{"formula": "α-cristobalite SiO2(101) with 4.9 Si-H per nm²", "case": "recoil ejection of SiH from the surface, kick along the outward normal to the group SiH as a whole, which has 3 Si-O bonds to the surface and whose Si lies 1.35 Å below the highest atom, 1.63 nm² cell at 0 K, one trajectory after a recoil of 23.13 eV", "xc": "r2SCAN molecular dynamics", "force pulling the SiH back (at 4.42 fs) [eV/Å]": 10.03, "force pulling the SiH back (at 9.01 fs) [eV/Å]": 12.34, "force pulling the SiH back (at 14.61 fs) [eV/Å]": 8.66, "force pulling the SiH back (at 21.82 fs) [eV/Å]": 4.76, "force pulling the SiH back (at 30.76 fs) [eV/Å]": 3.14, "force pulling the SiH back (at 42.21 fs) [eV/Å]": 1.99}